## Er2AsBr2 in P-3m1
r2SCAN+D4 results
remark: 4f moments left out
net spin moment: 0.00 μ_B/atom

## Sr4CuFe3O12 in Im-3m
r2SCAN+U results
net spin moment: 0.50 μ_B/atom

## Ti2CuSi2 in P4/mbm
r²SCAN results
net spin moment: 0.00 μ_B/atom

## SmMgPd in P-62m
r²SCAN results
remark: 4f moments left out
net spin moment: 0.00 μ_B/atom

## Mg2CdS3 in Fdd2
HSE06 results
net spin moment: 0.00 μ_B/atom

## angelellite (Fe4O3(AsO4)2)
r2SCAN+U results
net spin moment: 0.00 μ_B/atom

## CdZn15Ge16As8P24 in P1
r2SCANh results
net spin moment: 0.00 μ_B/atom

## Magnéli phase V5O9
r2SCAN+rVV10 results
net spin moment: 0.50 μ_B/atom

## TbNiZn in P-62m
r²SCAN results
remark: 4f moments left out
net spin moment: 0.00 μ_B/atom

## MnCoGa in P-3m1
r²SCAN results
net spin moment: 0.00 μ_B/atom

## Mg2HgZn2Se5 in C2
r2SCAN+rVV10 results
net spin moment: 0.00 μ_B/atom

## Pb2WO5 in C2/m
HSE06 results
net spin moment: 0.00 μ_B/atom